First-principles data

At the LDA level, SnPbGe2Si8 (#1) (under biaxial strain of +2.4% in the (010) plane, other dimensions fixed) (remark: doubtful: the gap is so narrow that the bands may be crossed or inverted) shows a calculated Eg^dir of 0.249 eV.

According to r2SCAN, Ti4PtS5Se5 (P3m1) (remark: doubtful: it includes the strain energy of another functional's geometry) has an E_f of -1.21 eV/atom.

At the r2SCAN level, LiCaZnF6 (#149) shows a volume of 12.2 A^3/atom.

At the PBEsol level, RbK3Cu4O4 (#44) (remark: doubtful) shows an electron band mass of 1.17 mₑ.

At the r2SCAN level, SnHf2SiO8 (#71) shows a volume of 11.2 A^3/atom.

According to HSE06, BaPtCd3 (#107) (remark: without LO-TO splitting) has a highest-frequency Γ mode without LO–TO splitting of 141 cm^-1.

According to BLYP, MgScPdSn (#216) has a density of states within about 0.2 eV of the Fermi energy of 0.428 states/eV per atom.

According to r2SCAN, LiIBr2 (#166) has a ρ of 3.868 g/cm3, an average distance from each atom to its closest neighbor of 2.742 angstrom, an a of 4.224 angstrom, a c of 24.48 angstrom and a ⟨d⟩ from the Li site to its 6 NNs of 2.789 angstrom.

According to PBEsol+D3(BJ), CsRb2Bi (#225) (remark: without LO-TO splitting) has a highest-frequency Γ mode without LO–TO splitting of 81 cm^-1.

According to r2SCAN, NdInOSe2 (#129) (4.5 GPa) has a net spin moment of 0.59 μB/atom.

At the MS-B86bl level, Nb3Ru4Cu (#139) (remark: doubtful: it includes the strain energy of another functional's geometry) shows an E_f of -0.26 eV/atom.

According to MS0, MgHfIrAl (F-43m) has a volume of 16.4 A^3/atom.

At the r2SCAN level, Ag4Cl3Br (#121) shows a volume of 27.7 A^3/atom.

According to r2SCAN, Cd6MgSe3Te4 (#160) has an electron band mass of 0.10 mₑ.

At the HLE17 level, ZrRuFeSi (#216) (remark: doubtful: the gap is so narrow that the bands may be inverted) shows a directionally averaged hole effective mass (harmonic mean) of 0.176 mₑ.

At the LDA level, tetragonal scheelite BiVO4 (uniaxial strain ∥ [001]: +2%) shows an energy difference ΔE with respect to the unstrained lattice of 1.936 meV/atom and a uniaxial stress (tension positive) of 2.461 GPa.